| Compound | Space group | Case | Functional | Remark | Result | experiment |
|---|---|---|---|---|---|---|
| BiCl3 | - | freestanding sheet | MACE-MPA-0 (machine-learned potential) | - | in-plane ⟨Y_2D⟩ 8.10 N/m | - |
| ScSb3Se3Te3 | R3m | - | SevenNet-0+D3(BJ) (machine-learned potential) | - | ΔH_f -0.56 eV per atom | - |
| CaSnZr2O6 | P4/mmm | - | DFT-PBEsol | - | volumetric mass density 5.213 g/cm³; ⟨d_NN⟩ 2.218 angstrom; a 4.112 angstrom; length of lattice vector c 8.236 angstrom; average distance from the Ca site to its 12 nearest neighbors 2.870 angstrom | - |
| Pt2Mn5Re | Amm2 | -2.4% axial strain in the [001] direction | DFT-PBEsol | - | volume per atom 11.9 Å³/atom | - |
| Al10WNb | P312 | +0.75% biaxial strain parallel to (0001) | DFT-PBE | doubtful | near-Fermi-level density of states (DOS, window half-width ≈ 0.4 eV) 0.314 states/eV per atom | - |
| Cu3Co7 | Amm2 | -1% axial strain in the [010] direction | DFT-PBEsol | - | magnetization M 1.10 μB per atom | - |
| HfPbO2S | P4/mmm | pressurized to 9 GPa | PET-MAD-S 1.6 (machine-learned potential) | - | volume per atom 16.3 Å³/atom | - |
| SnGeSi14 | P-42m | - | PET-OMAD-S (machine-learned potential) | - | ΔH_f 0.04 eV per atom | - |
| rutile TiO2 | - | - | MACE-MPA-0 (machine-learned potential) | - | C44 108.9 GPa; Poisson's ratio (Voigt–Reuss–Hill average) 0.278 | C44 124.4 GPa (rutile, single crystal, 298 K, adiabatic), Poisson's ratio 0.28 (296 K, purity 99.6%, sample density 4.01 g/cm3) |
| Al4AsP3 | P-43m | - | DFT-PBEsol | - | volume per atom 21.0 Å³/atom | - |
| Si9C | Imm2 | under +4.5% shear between [001] and [010] | Tersoff (force field) | - | elastic strain energy 9.086 meV atom⁻¹; τ 3.659 GPa | - |
| Hf3ZrO8 | P-4m2 | -2% biaxial strain in the (001) plane | DFT-PBE | - | ε_⊥ (normal to the (001) plane) 0.972 % | - |